When MnFePt₂Ni₂ [No. 3] is calculated with PBEsol, the atomic volume is 12.4 Å³ per atom.

We ran r2SCAN on KTi2F7 [Cmmm] and found that its atomic volume is 13.1 Å³ per atom.

We ran r2SCAN+SOC on W2MoSi2 [P4/mbm] and found that its atomic volume is 14.3 Å³ per atom.

We ran bond-order (force field) on Cd3Zn5Te8 [R3m] (at 6 GPa) and found that its atomic volume is 26.9 Å³ per atom.